Lu3LiSiS7 (P6_3, hexagonal) was studied in r2SCAN+rVV10, where its volume equals 18.9 Å³/atom.
CaMg(PO4)F (C2/c) was studied in r²SCAN, where its total (electronic + ionic) dielectric constant equals 13.3.
Within r2SCAN+rVV10, BiSF (Pnma, orthorhombic) is found to have a volume of 18.7 Å³/atom.
Within r²SCAN, In2Ca3N4 (C2/m, monoclinic) is found to have a theoretical lowest direct bandgap of 1.01 eV.